DFT results

At the DFT (LDA) level, rock salt Al0.75Sc0.25N with Be on 12.5% of the cation sites and compensating vacancies on 4.17% of the N sites (stress-free, one quasi-random Al30Sc12Be6N46 cell) (remark: not checked against measurements) shows a lattice constant a of 4.143 Å.
According to transition-state theory on optB88-vdW//r2SCAN+rVV10, (cyclopentadienyl)trimethoxohafnium adsorbed on pristine Ru(0001) (1.01 nm² supercell, gas pressure 10 Pa) (remark: not checked against measurements) has a log10 of the equilibrium fractional coverage by the intact molecule, ignoring reactions (250 °C) of 0.0.
According to hybrid DFT (HSE06), the Ru_i defect in γ-InSe (remark: a lower state may be missing; this method missed its lab check) has a highest stable charge of 1 e and a lowest stable charge of 0.00 e.
At the r2SCAN+rVV10 on rev-vdW-DF2 geometries level, an ordered monolayer of the amine C10H6F17N (R-NH2 → RNH2*, R = 1H,1H,2H,2H-perfluorodecyl) on bare W(110) (2.83 molecules per nm², 1 per cell) (remark: not checked against measurements) shows a reaction energy per molecule (from the uncoated surface and the gas, negative if favourable) of -2.25 eV and a work function of the uncoated surface of 5.03 eV.
According to transition-state theory on r2SCAN+rVV10, bis(ethylcyclopentadienyl)ruthenium adsorbed on bare Mo(110) (1.12 nm² cell, gas at 10 Pa) (remark: the adsorbed molecule has a nearly broken bond) has a log10 of the equilibrium fractional coverage by the intact molecule, ignoring reactions (250 °C) of 0.0.
At the r2SCAN+rVV10 level, the etch step (*Ge)(*GeH)(*Si)SiH + HF(g) + HF(g) → (*Ge)(*GeH)(*Si)SiF + HF(g) + H2(g) (HF replacing H, with a second HF as the proton's relay) on Si0.5Ge0.5(100)-(2×1), with one H on each dimer atom (at a site where one Si atom starts bonded to H at 1.49, Si at 2.36, Ge at 2.40, Ge at 2.45 Å, 1.22 nm² cell) (remark: not checked against measurements; one random arrangement of the alloy) shows a co-adsorption energy of both molecules before reaction (negative if bound) of -0.59 eV, a reaction energy (from the separated reactants to the separated products) of -1.04 eV, a reaction energy (from the separated reactants to the adsorbed products, before desorption) of -1.46 eV and a desorption energy of both gaseous products of 0.42 eV.
At the ωB97M-V//ωB97X-D3(BJ) level, dissociative electron attachment to gas-phase OsH3 yielding H⁻ and OsH2 (remark: not checked against measurements) shows a thermochemical threshold energy at 0 K of 2.20 eV.
According to HSE06 on r2SCAN geometries, an O atom (bonded to 3 In; 2.68 Å from the defect) at an O vacancy holding one H (charge -1; as H on metal; the missing O was bonded to 2 In and 1 Ga; nearest metals In at 1.8 Å, In at 2.1 Å, Ga at 2.1 Å, In at 3.7 Å and Ga at 3.7 Å) in amorphous ternary oxide containing indium and gallium in a mole ratio of 1 to 1 (remark: such values missed their lab check; a learned potential made the glass; metals trap two of the electrons, and in HSE06 such forms are almost never as stable as charge +1) has a quadrupole coupling C_Q of ¹⁷O of 4.32 MHz.
According to CCSD(T)//ωB97X-D3(BJ), gaseous Ru(CO)4 (name: tetracarbonylruthenium) (remark: not checked against measurements) has a vertical ionization energy of 8.35 eV, an adiabatic ionization energy of 7.47 eV, a vertical electron affinity of 1.35 eV, an adiabatic electron affinity of 1.79 eV and an anion vertical detachment energy of 2.26 eV.
At the vdW-DF2 level, AlMe3 adsorbed on bare NiSi(010), in the setting Pnma, whose b is the shortest axis (coverage 0.89 per nm², intact) (remark: not checked against measurements; the slab relaxes otherwise than in r2SCAN+rVV10; the thin slab distorts; the surface is metastable, as it has a lower form; at best metastable, as a reacted form is lower in r2SCAN+rVV10) shows an adsorption energy (against half a free Al2Me6 molecule) of -0.11 eV.
At the DFT (r2SCAN) level, an O atom (bonded to 3 In and 1 Zn; 3.19 Å from the defect) at an O vacancy holding two H (charge +2; as one H on metal and a hydroxyl; the missing O was bonded to 3 In; nearest metals In at 2.1 Å, In at 2.5 Å, Zn at 2.8 Å, In at 2.9 Å and Zn at 3.4 Å) in a-InGaZnO (In:Ga:Zn = 4:2:3) (remark: such values missed their lab check; a learned potential made the glass) shows a quadrupole coupling C_Q of ¹⁷O of -1.16 MHz and a field-gradient asymmetry η of 0.46.
According to B2GP-PLYP-D3(BJ)//ωB97X-D3(BJ), the gas-phase dissociative ionization e⁻ + GaF(OH) → Ga(OH) + F⁺ + 2 e⁻ (remark: not checked against measurements) has a thermochemical threshold energy at 0 K of 20.58 eV.
According to HISS, a self-trapped-hole peroxide center with net charge +2 in amorphous In-Zn mixed oxide ([In]:[Zn] = 1:3) (remark: a learned potential made the glass; not checked against measurements, and a related check on crystals missed) has a standard deviation over sites at the top of the valence band of the transition level (+2/0) of 0.27 eV and a standard deviation over sites at the top of the valence band of the transition level above valence band (+2/0) of 0.23 eV.
At the RPBE level, the Ti vacancy on Al/Ti-terminated L10 TiAl(101) (ideal, unreconstructed surface) (remark: not checked against measurements; uses lower magnetic states in which it wasn't relaxed) shows an effective formation energy (against the bulk, stoichiometric crystal at 300 °C) of 0.87 eV.
At the ωB97M-V without VV10//ωB97X-D3(BJ) level, gaseous HfF4(thf) (name: tetrafluoro(tetrahydrofuran)hafnium) (remark: not checked against measurements) shows a mean static electronic polarizability of 12.6 Å³.
At the HISS + transition-state theory with r2SCAN prefactors level, hydrogen interstitial defect in a-In-Ga-O, In/Ga = 2/1 (180-atom supercell, sample 8) (remark: a learned potential made the glass; the activation energy is too high, to judge by measurements) shows an activation energy of the defect's diffusivity (charge +1, 100 to 400 °C) of 1.49 eV and a log10 of the diffusivity's Arrhenius prefactor in cm²/s (charge +1, 100 to 400 °C) of -0.8.
At the transition-state theory on optB88-vdW//r2SCAN+rVV10 level, the reaction Hf(NMe2)4 → Hf(NMe2)3* + NMe2* (Hf(NMe2)4 = tetrakis(dimethylamido)hafnium) at a full inhibitor layer of butylphosphonic acid (bound by BuPO3H2 → PC4H10O3* + H*; 3.8 per nm²) on bare TiSi2(001) in the C54 phase (1.57 nm² supercell, gas pressure 10 Pa) (remark: not checked against measurements; from a constrained structure, not a true saddle; other bonds change too; the slab has a lower form; the top may be a constrained point on the way into the layer; with estimated vibrations) shows a log10 of the net rate per site in s⁻¹, ignoring competing reactions (150 °C) of -20.2, a log10 of the net rate per site in s⁻¹, ignoring competing reactions (250 °C) of -17.7 and a log10 of the net rate per site in s⁻¹, ignoring competing reactions (350 °C) of -16.0.
At the ωB97M-V/SMD//B3LYP-D4 with 12 explicit outer waters level, the aqueous species Ru(NH2OH)3(H2O)3³⁺ (octahedral, doublet, ligand bound by 2 O on N and 1 amine N, protonated at O on N and amine N ×2; ligand, in any protonation state: hydroxylamine) shows a total intrinsic atomic orbital charge on the outer waters of 0.71 e.
At the transition-state theory on optB88-vdW//r2SCAN+rVV10 level, the reaction OH* + EtOH → OEt* + H2O (EtOH = ethanol) on hydroxylated monoclinic ZrO2(-111), with 4.5 bridging OH per nm² (1.33 nm² cell, gas at 10 Pa) (remark: r2SCAN+rVV10 missed its lab check on sticking probabilities; an upper limit; no saddle was found) shows a log10 of the reaction probability per collision (250 °C) of 0.0.
According to r2SCAN+rVV10, a C atom (in C5HF6O2, which has no bond to the surface; bonded to H and 2 C) of reacted hexafluoroacetylacetone (enol) (split into C5HF6O2 (with no bond to the surface) and H (on N)) on amorphous Si3N4 surface with 4.3 NH2 and 4.3 NH groups per nm² (surface coverage 0.86 nm⁻²) (remark: one small patch, and a learned potential made the glass; the surface is metastable, as it has a lower form; other products may be lower) has a bond length C-H of 1.08 Å, a shortest bond length C-C of 1.40 Å, a longest bond length C-C of 1.41 Å and a height above the adsorbate-free surface's top heavy atom of 2.0 Å.
At the rev-vdW-DF2//r2SCAN+rVV10 level, the etch step *OH + *OH → *O + H2O(g) (H2O forming from OH and a neighbouring OH; once the site has reacted with 2 HBr) on adsorbate-free, SrO-terminated (001) slab of tetragonal SrTiO3 (in-plane supercell area: 1.21 nm2) (remark: not checked against measurements; a higher saddle may lie on the way; the initial surface may have a lower form; the product is barely a minimum; the saddle covers only a later part of the step; the saddle covers only part of the step) shows a reverse barrier (from the adsorbed products) of 0.01 eV.
According to hybrid DFT (HSE06), an O vacancy with added H near the interface of amorphous Al2O3 on amorphous In3GaZn2O8 (0.6 Å into the amorphous In3GaZn2O8 from interface 2) (remark: one site in one model; not checked against measurements) has a binding energy (positive if bound) relative to a free H atom (charge +1 before and after) of 3.42 eV.
At the hybrid DFT (HSE06) level, the (Ga_Si + N_O) complex in α-quartz SiO2 (space group P3221) (charge 0, spin 1, about C1 symmetry, nucleus: O with 1 Si at 1.59 Å and 1 Ga at 1.77 Å, 2.8 Å from the atom with the most spin) shows a principal ¹⁷O hyperfine value (smallest in size) of -2.58 MHz, a principal ¹⁷O hyperfine value (middle in size) of -3.09 MHz, a principal ¹⁷O hyperfine value (largest in size) of -14.8 MHz and a core-polarization part of the isotropic ¹⁷O hyperfine coupling of 3.15 MHz.
According to transition-state theory on r2SCAN+rVV10, the reaction OH* + SiMe3(NHSiMe3) → hmds* + H2O (SiMe3(NHSiMe3) = hexamethyldisilazane) on amorphous HfO2 surface with an OH density of 6.7 nm⁻² (1.19 nm² supercell, gas pressure 10 Pa) (remark: this method missed its lab check on sticking probabilities; one patch of a glass that a learned potential made; with estimated vibrations) has a log10 of the net rate per site in s⁻¹, ignoring competing reactions (150 °C) of -10.3, a log10 of the net rate per site in s⁻¹, ignoring competing reactions (250 °C) of -8.6, a log10 of the net rate per site in s⁻¹, ignoring competing reactions (350 °C) of -7.5 and a log10 of the net rate per site in s⁻¹, ignoring competing reactions (450 °C) of -6.7.